Calculated properties

Ag₃AsSe₃ in R3c, rhombohedral, under biaxial strain of +0.75% in the (0001) plane / DFT (PBEsol) / hole conductivity effective mass (directional harmonic mean) 0.345 m0 / ΔE vs. the undeformed cell 0.394 meV/atom / average of the two in-plane principal stresses (tension taken as positive) 0.404 GPa
AgNaIn₂Se₄ in I4̄2m, tetragonal / SCAN (remark: doubtful) / hole conductivity effective mass (directional harmonic mean) 0.391 m0
PbIn₂SnO₆ in R3̄, rhombohedral, P = 3 GPa / DFT (r2SCAN) (remark: doubtful) / hole conductivity effective mass (directional harmonic mean) 1.339 m0
rhombohedral BiFeO3 in R3c, +4.5% shear strain between [1-100] and [0001] / DFT (PBEsol) / hole conductivity effective mass (directional harmonic mean) 2.814 m0 / maximum spin magnetic moment on a single atom 3.605 Bohr magnetons / ΔE vs. the undeformed cell 2.742 meV/atom / τ_shear 1.557 GPa [lab value: unstrained BiFeO3 (R3c): ordered moment = 3.8 μB (for Fe, approximate)]